1. Ag₂PdCd in P4/mmm: LDA (remark: doubtful: it includes the strain energy of another functional's geometry) energy of mixing from Ag3Cd and Pd3Cd in the Pm-3m structure -79.16 meV/atom